Calculated properties

Crystal  System  Theory  Remark  Net Rh growth per cycle (100 °C) [atoms/nm²]
two-step thermal ALD of rhodium on Rh(111) (Rh(EtCp)(1,5-COD) dose, then H2 dose)  doses: 10 Pa for 2 s then 100 Pa for 10 s, with 5 s purges, cod: 1,5-cyclooctadiene  a mean-field microkinetic model on r2SCAN+rVV10//rev-vdW-DF2 (worse than guessing on published processes)  this model missed its lab check; the model has no sink for the precursor's carbon, so any that stays limits growth; the slab's lower magnetic state isn't used; no growth of Rh; that may be false, as this functional puts deposition too far uphill  0.00